Calculated properties

monoclinic gallium(III) oxide(100) surface, 12.1 Å film by DFT-PBE -> ionization potential 7.02 eV
ordered GaTe₀.₇₅Se₀.₂₅ in P3m1, Te-site Sb (site 2 of 3), 1 in 12 by r2SCAN+D3(BJ) (remark: doubtful) -> substitution energy 1.26 eV
Ba₃Sr₂Al₉ in R3m by PET-MAD-S 1.6 (machine-learned potential) -> shear modulus (Hill average) 29.24 GPa, Young's modulus (Hill average) 70.34 GPa, highest zone-centre vibration of the computed cell 310.0 cm⁻¹, energy of mixing from Sr5Al9 and Ba5Al9 in the R-3m structure 19.51 meV/atom
MgSc₂GeO₆(010) surface in P2₁/c, 10.6 Å film by DFT (LDA) -> electron affinity 3.50 eV
Ba3Sr in P63/mmc, neutral H interstitial, 24-atom cell, Sr-rich by PET-OMat-S (machine-learned potential) -> formation energy -0.57 eV
TaMoCo6 in Amm2 by DFT (r2SCAN) (remark: doubtful) -> net magnetic moment 0.36 μB per atom
ordered Hf₀.₅Zr₀.₅Se₂ in P2₁/m, free-standing 2D crystal, 2 layers by HSE06@PBE (remark: doubtful: the step to a band edge, which was taken from another method's bands, may not hold here) -> electron affinity 4.75 eV
ordered NiAl₀.₇₅In₀.₂₅ in Im3̄m by DFT-PBEsol -> density of states within about 0.4 eV of the Fermi level 0.459 states/eV per atom
VSe₂ (vanadium diselenide) in P3̄m1, free-standing 2D crystal, 4 layers by PBE+D3(BJ) (remark: not the ground state) -> net magnetic moment 0.15 μB per atom
Bi2Sb2Se3Te2S in Pm by PBEsol+D3(BJ) (remark: doubtful: it includes the strain energy of another functional's geometry) -> energy of mixing from Bi2Sb2Se3Te3 and Bi2Sb2Se3S3 in the Pm structure -21.00 meV/atom
TiSnO₄(100) surface in I4̄m2, 5.8 Å film by HSE03 -> calculated band gap 3.44 eV
Sb2S3, sheet by hybrid DFT (HSE06) -> calculated widest gap near the Fermi level 2.122 eV, calculated gap between filled and empty levels 2.122 eV
VOCl, sheet by DFT-PBEsol -> lattice constant a 3.274 Å, lattice constant b 3.831 Å, height between the outermost atoms 4.958 Å
Ag2Cu3Se4 in P-43m, neutral Cu-on-Ag antisite (site 2 of 2), 36-atom cell by DFT-PBEsol -> mean outward shift of the defect site's first shell of neighbours -0.156 Å, largest shift of a host atom 0.156 Å
HfPbSi4N8 in P1 by GFN1-xTB (tight binding) -> volume 12.1 Å³ per atom
Cu2O in Pn-3m, neutral O vacancy, 24-atom cell, O-rich by MACE-MPA-0 (machine-learned potential) -> formation energy 2.33 eV
InBi (indium bismuthide) in F4̄3m, (110)-oriented surface, 9.7 Å film by PW91 -> ionization potential 4.02 eV
NaCl-type scandium phosphide(110) surface, 5.6 Å film by DFT-PBEsol -> density of states within about 0.2 eV of the Fermi level 0.441 states/eV per atom
ordered Hf₀.₅Zr₀.₅O₂(010) surface in P2₁/m, 5.4 Å film by DFT-PBE -> electron affinity 2.84 eV
CsCrCl3 in C2/m, (010) surface, 14.2 Å film by DFT-PBE (remark: not the ground state) -> net magnetic moment 0.80 μB per atom
TiGeSi(010) surface in Fdd2, 8.6 Å film by DFT-PBEsol -> density of states within about 0.2 eV of the Fermi level 0.886 states/eV per atom
ordered Mg₀.₇₅Zn₀.₂₅O in Pm3̄m by HSE06@PBE -> calculated widest gap near the Fermi level 3.991 eV, calculated gap between filled and empty levels 3.991 eV
Pt₂Si₃ in P6₃/mmc, neutral Pt-on-Si antisite defect (6-fold site), 30-atom cell, Si-rich by r2SCAN+rVV10 (remark: doubtful: it includes the strain energy of another functional's geometry) -> formation energy 1.56 eV
InGa₃Te₂S₂ in P3m1, neutral Ga vacancy (site 2 of 3), 32-atom cell, from the pure elements by r2SCAN+D3(BJ) -> formation energy 2.44 eV